Calculations on the (100) surface of Ba2Ag3AlSn4 in P-4m2 (ending in BaAgAlSn2 over BaAg2Sn2 and, on the other side, ending in BaAg2Sn2 over BaAgAlSn2) with r²SCAN yield an average surface formation energy of 0.68 J/m² and a mean tensile surface stress τ (in-plane average) of 1.5 N/m.
Calculations on CuCr2Se4(110) surface in Fd-3m (Se-terminated, with Cr beneath and, on the other side, CuCrSe2-terminated, with Se beneath) with r²SCAN yield an average surface formation energy of 0.85 J/m² and a mean tensile surface stress τ (in-plane average) of 0.6 N/m.
With r²SCAN+rVV10 with HSE06 band edges, we obtain for a silicon vacancy defect in monoclinic silicon monoarsenide (site 4i at 0.37 0 0.59) (remark: further charges may be stable) a no-phonon line energy for hole trapping by the defect in charge state -2 of 0.79 eV, a relaxation energy E_rel (hole capture, initial charge -2) of 0.31 eV, an avg. phonon energy (h⁺ capture at q = -2) of 13 meV, a lower bound on the HR factor for hole capture at charge -2 of 22.7, a classical hole capture barrier (q = -2) of 0.19 eV and a luminescence band maximum for radiative capture of a hole by the defect with charge -2 of 0.49 eV.
With HSE, we obtain for Se vacancy in beta-Ga2Se3 in Cc (site 4a at 0.13 0.41 0.36) (remark: further charges may be stable) a (0/2+) thermodynamic transition level above the valence band edge of 0.27 eV, a (0/2+) thermodynamic transition level below the conduction band edge of 1.84 eV, a (2−/0) thermodynamic transition level above the valence band edge of 1.92 eV and a (2−/0) thermodynamic transition level below the conduction band edge of 0.19 eV.
With r²SCAN+rVV10 with HSE06 band edges, we obtain for N on Te's site in AgMg2GaTe4 in I-42m (in the growth that favours it most) (remark: further charges may be stable) an energy of formation for net charge -1 with the electron chemical potential at the VBM of 3.27 eV.
Calculations on a substitutional nickel impurity at the zirconium site in Zr3O3N2 in Cmcm (site 4c at 0 0.19 0.25, in the growth that favours it most) with r²SCAN with HSE06 band edges yield an energy of formation for net charge +2 with the electron chemical potential at the VBM of 5.90 eV, an energy of formation for net charge +1 with the electron chemical potential at the VBM of 5.72 eV, an energy of formation for net charge 0 with the electron chemical potential at the VBM of 6.32 eV, an energy of formation for net charge -1 with the electron chemical potential at the VBM of 7.20 eV, an energy of formation for net charge -2 with the electron chemical potential at the VBM of 8.84 eV and an energy of formation for net charge -3 with the electron chemical potential at the VBM of 12.68 eV.
Calculations on an isolated Cu solute atom in CaLa2Mg3 in P4/mmm with r²SCAN (remark: it replaces Mg) yield a solution energy at the solubility limit of 0.33 eV and a volume change ΔV of -18.6 Å³ per solute atom.
With r²SCAN, we obtain for a substitutional lanthanum impurity at the zirconium site complexed with a fluorine interstitial defect in m-zirconium oxide (remark: the host may rearrange around La_Zr–F_i(0)) a metastable (−/0) thermodynamic transition level above the valence band edge of 1.46 eV.
Calculations on BaSeF(10-1) surface in C2/m (Ba-terminated, with Se beneath) with r²SCAN+rVV10 yield an isotropic part of the surface stress tensor (positive for tension) of 0.2 N/m.
With r²SCAN+rVV10 with HSE06 band edges, we obtain for a phosphorus vacancy defect in ordered MgSnAs1.5P0.5 in C2 (in the growth that favours it most) an energy of formation for net charge +3 with the electron chemical potential at the VBM of 1.75 eV, an energy of formation for net charge +2 with the electron chemical potential at the VBM of 1.75 eV, an energy of formation for net charge +1 with the electron chemical potential at the VBM of 1.23 eV, an energy of formation for net charge 0 with the electron chemical potential at the VBM of 1.86 eV and an energy of formation for net charge -1 with the electron chemical potential at the VBM of 2.71 eV.
With r²SCAN+rVV10 with HSE06 band edges, we obtain for a substitutional arsenic impurity at the sulfur site in HfP2S6 in Fdd2 (site 16b at 0.01 0.23 0.17, in the growth that favours it most) a formation energy (EF = Eg/2) of 1.66 eV.
Calculations on a random substitutional alloy of CuGa(Te0.375S0.625)2 in I-42d with r²SCAN+rVV10 yield a mean atomic volume of 21.3 Å^3/atom.